{"formula": "Ni6CuAgAl8", "sg": "No. 65", "xc": "GGA-PBEsol", "Cu–neighbour distance averaged over the 14 closest atoms [angstrom]": 2.719}